Simulation summary

| Compound | Space group | expt. | Method | Bulk modulus [GPa] |
|---|---|---|---|---|
| CoMn₃V₂ | P4/mmm, #123 | - | r2SCAN | 125 |
| AuRuTa₂ | Pmma, #51 | - | r2SCAN | 231 |
| AlCa₄O₈Ta | P2₁/c, #14 | - | r2SCAN | 146 |
| N₄₀Ti₃₃ | P-1, #2 | - | r2SCAN | 253 |
| CrGaO₃ | C2/c, #15 | - | r2SCAN+U | 192 |
| O₂Ti | Cmcm, #63 | O2Ti (rutile, P42/mnm): bulk modulus = 222 GPa (K' fixed at 4, high-pressure X-ray diffraction) | r2SCAN | 199 |
| O₆Rh₃Sr | Pnma, #62 | - | r2SCAN | 179 |
| CuNa₂Sb | Cmcm, #63 | - | r2SCAN+rVV10 | 29 |